{"compound": "CaGa2As2", "space_group": "P63/mmc", "system": "(10-11) surface, ending in half a plane of CaGa2 over Ga, from the bulk band edges", "method": "r²SCAN", "CBM depth below vacuum [eV]": 3.03}